With HSE06+SOC, we obtain for conduction-band electrons in rubidium hydrogen sulfide (P21/m) a highest power factor over relaxation time (with a coefficient of at least 100 microvolt per K, 900 K) of 14 ×10¹⁰ W/(m K² s).